A neutral P-on-Nb antisite in NbP [I41md] (36-atom cell, P-rich) was studied in r²SCAN+D3(BJ)-ATM (remark: doubtful), where its formation energy equals 2.3 eV.
a (11-20)-oriented rhombohedral perovskite lanthanum aluminum oxide surface (t_film = 5.4 Å) was studied in PBE+D3, where its electron affinity equals 2.0 eV.
a (1 0 0)-oriented ordered Zr0.5Ti0.5O2 surface [#119] (t_film = 3.9 Å) was studied in DFT (PBEsol) (remark: doubtful: it includes the strain energy of another functional's geometry), where its surface energy equals 0.7 J/m2.
a (0 0 1)-oriented rocksalt indium(III) nitride surface [#225] (t_film = 9.3 Å) was studied in DFT (PBEsol), where its mean distance to the nearest neighbour equals 2.305 Å, its distance between the film's outermost nuclei equals 6.949 Å and its shortest distance between two atoms equals 2.302 Å.
Within DFT (r2SCAN), a Pb-on-Al substitution (site 3 of 5) in GaAl5P3As3 [#156] (on 1 of 20 sublattice sites) is found to have a lattice constant a of 3.959 Å, a lattice constant c of 19.45 Å, a mean distance from the doped site to its 4 nearest neighbours of 2.687 Å and a change in volume per atom of 1.619 %.
a (11-20)-oriented ordered Si0.5Ge0.5 surface [#164] (11.9 Å slab, dangling bonds saturated with H) was studied in DFT (LDA), where its ionization energy equals 4.6 eV.
Al4As2PSb [Pm] was studied in DFT (PBE), where its hole mass (harmonic mean over directions) equals 0.369 m_e, its shear modulus (Hill average) equals 38.04 GPa, its Young's modulus (Hill average) equals 95.50 GPa, its highest zone-centre vibration of the computed cell equals 389.3 cm⁻¹ and its energy of mixing from Al4As3Sb and Al4P3Sb in the Pmm2 structure equals 4.646 meV/atom.
Within rev-vdW-DF2, a two-dimensional crystal of β-gallium monosulfide (number of layers: 4) is found to have an ionization energy of 5.9 eV. Experimentally, GaS (P63/mmc) has an ionisation energy of 6.5 eV.
A Cd-on-In substitution (site 2 of 2) in In2GaP3 [#156] (on 1 of 8 sublattice sites) was studied in DFT (PBEsol), where its lattice constant a equals 4.033 Å, its lattice constant c equals 10.00 Å, its mean distance from the doped site to its 4 nearest neighbours equals 2.511 Å and its change in volume per atom equals -0.476 %.
A two-dimensional crystal of boron nitride (BN) [#187] (number of layers: 4) was studied in r²SCAN+rVV10, where its cleavage energy equals 0.4 J/m2.
Within DFT (r2SCAN), Cu substituting for Ni in B20 NiSi [P213] (12.5% Cu) is found to have a density of states within about 0.4 eV of the Fermi level of 0.372 states/eV per atom.
ordered Cd0.5Zn0.5SnO3 [#146] was studied in DFT (r2SCAN), where its volume equals 12 Å³/atom.